Ni3In (P63/mmc) | r2SCAN+rVV10 | density of electronic states g(E) within roughly 0.4 eV on either side of the Fermi level 0.840 states/eV per atom | spin polarization near EF -42.46 % | largest atomic spin magnetic moment 0.302 μ_B
Mg2CrMn3S8 (R-3m), Cr_Mg⁰ center, simulation box of 28 atoms | PBEsol+DMFT | largest paramagnetic-state d-shell local moment at long times 3.947 μ_B | largest equal-time local magnetic moment of any d shell 4.097 μ_B